Formula, Space group, Method, E_form [eV/atom]
orthorhombic NbVCN, Pmm2, DFT (r2SCAN), -0.7
Hf2TiC2N, P-3m1, DFT (r2SCAN), -1.4
trigonal intermetallic Pt2In3, P-3m1, MACE-MPA-0 (machine-learned potential), -0.5
cubic Ta3AlC (tantalum aluminum carbide), Pm-3m, optB88-vdW, -0.2
Nb4Al2CN, P-3m1, DFT (r2SCAN), -0.7
cubic ordered YSe0.75S0.25, Pm-3m, PET-OMAD-S (machine-learned potential), -1.9
tetragonal intermetallic TiTa2Ru3, P4/mmm, DFT (PBEsol), -0.4
rhombohedral HfMoWC2 (hafnium molybdenum tungsten carbide), R3m, DFT (PBEsol), -0.2